DFT results

According to r²SCAN, MnSc₂ZrS₆ [R3] has a mean Bader basin volume (Mn) of 11.8 Å³, a mean Bader basin volume (Sc) of 10.2 Å³, a mean Bader basin volume (Zr) of 12.6 Å³ and a mean Bader basin volume (S) of 27.6 Å³.